Computed values

crystal; symmetry; system; method; remark; distance from the vacancy site to its 4 nearest Sb neighbors [Å]
aluminum antimonide; F-43m; V_Al, net charge -3 e; HSE06; "from a small supercell, whose images affect the defect strongly; a lower structure may have been missed; this charge state may not be the stable one"; 2.39